{"compound": "reactant complex of the gas-phase oxidative addition MoHCp(CO)2 + HCl → MoH2CpCl(CO)2", "system": "singlet", "method": "ωB97X-D3(BJ)", "distance between the Cl and H atoms whose bond is broken in the reaction [Å]": 1.28, "Mayer bond order for the chlorine–hydrogen bond that undergoes cleavage in the reaction": 0.94, "separation of the molybdenum and chlorine atoms between which the reaction forms a bond [Å]": 2.58, "Mayer bond order (MBO) of the Mo–Cl bond created during the reaction": 0.38, "separation of the molybdenum and hydrogen atoms between which the reaction forms a bond [Å]": 3.14, "Mayer bond order (MBO) of the Mo–H bond created during the reaction": 0.00}
{"compound": "prereaction complex for gas-phase formation of RuH(CH2CHCH2)2Cl from Ru(CH2CHCH2)2 and HCl by oxidative addition (OA)", "system": "singlet", "method": "ωB97X-D3(BJ)", "distance between the Cl and H atoms whose bond is broken in the reaction [Å]": 1.29, "Mayer bond order for the chlorine–hydrogen bond that undergoes cleavage in the reaction": 0.94, "separation of the ruthenium and chlorine atoms between which the reaction forms a bond [Å]": 2.47, "Mayer bond order (MBO) of the Ru–Cl bond created during the reaction": 0.35, "separation of the ruthenium and hydrogen atoms between which the reaction forms a bond [Å]": 3.09, "Mayer bond order (MBO) of the Ru–H bond created during the reaction": 0.00}